First-principles data

Calculations on Cs2CrF5 (P4/mmm) with r2SCAN (remark: doubtful) yield a conduction-band effective mass of 1.45 m₀.
Calculations on CdIn2SiAsP3 (Cm) with r2SCAN yield a direction-averaged hole mass m_h (harmonic mean) of 0.265 m₀, a maximum phonon frequency at Γ (simulation cell) of 453.2 cm-1 and an enthalpy of mixing ΔH_mix from the I-42m end members CdIn2SiAs4 and CdIn2SiP4 of 3.057 meV/atom.